The $\mathrm{O_{As}}$-$\mathrm{Si_{Ga}}$ complex in zinc-blende gallium arsenide (space group F$\bar{4}$3m) (charge 0, atom: Ga with 1 O at 1.97 Å and 3 As at 2.43 to 2.58 Å, 2.0 Å from the defect) was studied in r2SCAN, where its Ga Bader charge q (ground state) equals 0.93 e and its Δq$_{Bader}$(Ga) relative to the pristine bulk equals 0.26 e.
A Ga atom (bonded to H and 3 Cl) of intact adsorbed GaCl3 on Si(100)-(2×1) with the dangling bond of every dimer atom saturated by one H (coverage 0.85 per nm²) was studied in r2SCAN on r2SCAN+rVV10 geometries (remark: at best metastable, as a reacted form is lower), where its ground-state QTAIM charge of Ga equals 1.54 e, its final-state Bader charge of Ga, including the core-hole charge equals 1.78 e and its adsorbate Bader electron gain in the core-hole state (overstates charge transfer) equals 0.26.
Within r2SCAN on r2SCAN+rVV10 geometries, a surface Ga atom (bonded to 3 O, and to C of the adsorbate; 1.2 Å below the adsorbate-free surface's top heavy atom) beside reacted CF2 (split into CF (on Ga and O) and F (on Ga and Zn)) on bare amorphous InGaZnO$_4$ substrate (coverage 0.86 per nm²) (remark: one small patch, and a learned potential made the glass; other products may be lower) is found to have a ground-state QTAIM charge of Ga of 1.79 e and a final-state Bader charge of Ga, including the core-hole charge of 2.14 e.
A surface Ga atom (bonded to 3 N, and to O of the adsorbate; level with the adsorbate-free surface's top heavy atom) beside the adsorbed product of the step MoO2Cl2 → MoO2Cl* + Cl* on bare GaN (10$\bar{1}$0) substrate (coverage 1.01 per nm²) was studied in r2SCAN on r2SCAN+rVV10 geometries (remark: the product may have lower forms), where its ground-state QTAIM charge of Ga equals 1.66 e and its final-state Bader charge of Ga, including the core-hole charge equals 1.99 e.
Within r2SCAN on r2SCAN+rVV10 geometries, a Ga atom (in C4H10Ga; bonded to 2 C, and to 3 Ru of the surface) of reacted GaEt3 (split into C4H10Ga (on Ru) and C2H5 (on Ru)) on Ru(0001), with a quarter layer of O in hcp hollows (2×2) (coverage 0.99 per nm²) (remark: other products may be lower) is found to have a ground-state QTAIM charge of Ga of 0.90 e, a final-state Bader charge of Ga, including the core-hole charge of 0.88 e and an adsorbate Bader electron gain in the core-hole state (overstates charge transfer) of 0.95.
A Ga atom (in C4H10Ga; bonded to 2 C, and to 4 Mo of the surface) of reacted GaEt3 (split into C4H10Ga (on Mo) and C2H5 (on Mo)) on adsorbate-free Mo(110) (coverage 0.89 per nm²) was studied in r2SCAN on r2SCAN+rVV10 geometries (remark: other products may be lower), where its ground-state QTAIM charge of Ga equals 0.44 e, its final-state Bader charge of Ga, including the core-hole charge equals 0.32 e and its adsorbate Bader electron gain in the core-hole state (overstates charge transfer) equals 1.07.
The $\mathrm{C_{O}}$-$\mathrm{V_{O}}$ complex in β-gallium oxide (charge 0, on the Ga site with 4 O at 1.84 to 1.87 Å, the O site with 3 Ga at 1.84 to 1.94 Å and the O site with 4 Ga at 1.87 to 2.07 Å) was studied in r2SCAN, where its net Bader charge of one gallium atom located 2.3 Å from the centre of the defect equals 1.91 e, its mean QTAIM charge q(O) of 2 atoms 2.3 Å from the centre of the defect equals -1.29 e, its mean QTAIM charge q(Ga) of 2 atoms 2.5 Å from the centre of the defect equals 1.71 e, its net Bader charge of one oxygen atom located 2.8 Å from the centre of the defect equals -1.30 e, its net Bader charge of one oxygen atom located 2.9 Å from the centre of the defect equals -1.31 e and its mean QTAIM charge q(O) of 2 atoms 3.6 Å from the centre of the defect equals -1.32 e.
Ga substituting for Si at the (110) stacking fault in MoSi$_2$ (molybdenum disilicide) (space group I4/mmm) (with a shift of 1/4[1-11]) was studied in r2SCAN, where its QTAIM charge of Ga in the site adjacent to the fault plane equals 0.14 e, its d$_{NN}$(Ga), site closest to fault plane equals 2.575 Å, its Bader charge of Ga far from the fault equals 0.14 e, its nearest-neighbor distance of Ga far from the fault equals 2.583 Å and its defect relaxation volume away from the fault, in the bulk-like region equals 2.5 Å^3.
Within r2SCAN, Ta-site Ga in amorphous Ta$_4$N$_5$ (mean over sites) (remark: a learned potential made the glass) is found to have a Bader charge on the Ga atom of 1.17 e, a V$_B$(Ga) of 11.2 Å^3, a magnetic moment of Ga of 0.0 μ_B and a distance from Ga to its nearest neighbor of 1.92 Å.
Within r2SCAN, Ga on Al's site next to N on O's site in alpha-Al2O3 (space group R-3c) (charge -1, atom: Ga with 1 N at 1.83 Å and 5 O at 1.92 to 2.13 Å, part of the defect) is found to have a Ga Bader charge q (ground state) of 1.88 e.
Within r2SCAN, interstitial Ga in amorphous Al$_2$O$_3$ (charge 0, mean over cells' lowest sites) (remark: a learned potential made the glass; charge or spin leaves the guest in some cells) is found to have a Bader charge on the Ga atom of 0.29 e and a total spin magnetic moment of 1 μ_B.
A Ga atom (in C2H6Ga; bonded to 2 C, and to P of the surface) of reacted GaMe3 (split into C2H6Ga (on P) and CH3 (on In)) on bare InP (110) substrate (coverage 0.68 per nm²) was studied in r2SCAN on r2SCAN+rVV10 geometries (remark: other products may be lower), where its ground-state QTAIM charge of Ga equals 1.11 e, its final-state Bader charge of Ga, including the core-hole charge equals 1.22 e and its adsorbate Bader electron gain in the core-hole state (overstates charge transfer) equals 0.53.
one Ga atom on suspended graphene with a V2 defect whose 4 dangling-bond atoms are exchanged alternately for N and O (where it lands) was studied in r2SCAN+rVV10, where its Bader charge on the Ga atom equals 0.74 e, its Hirshfeld magnetic moment of Ga equals 0.00 μ_B, its total spin magnetic moment equals 0 μ_B, its minimum Ga–N distance equals 2.29 Å and its minimum Ga–O distance equals 2.40 Å.
Within r2SCAN, N on P's site in zinc-blende GaP (space group F-43m) (charge 0) is found to have a mean QTAIM charge q(Ga) of 4 atoms 2.1 Å from the centre of the defect of 0.97 e, a mean QTAIM charge q(P) of 11 atoms 3.8 Å from the centre of the defect of -0.81 e, a mean QTAIM charge q(Ga) of 4 atoms 4.5 Å from the centre of the defect of 0.79 e and a net Bader charge of one phosphorus atom located 5.4 Å from the centre of the defect of -0.80 e.
Within r2SCAN, a vacancy of As next to interstitial H in CuAu-I ordered InGaAs2 (space group P-4m2) (In and Ga in alternate (001) planes (the real alloy is mostly random), charge +2, atom: Ga with 3 As at 2.40 to 2.41 Å, 3.1 Å from the defect) is found to have a Ga Bader charge q (ground state) of 0.63 e and a Δq$_{Bader}$(Ga) relative to the pristine bulk of -0.05 e.
The $\mathrm{Ga_{Zr}}$-$\mathrm{V_{O}}$ complex in baddeleyite (zirconia) (charge +1, on the O site with 3 Zr at 2.05 to 2.16 Å, atom: Ga with 5 O at 1.92 to 2.27 Å, part of the defect) was studied in r2SCAN, where its Ga Bader charge q (ground state) equals 1.96 e.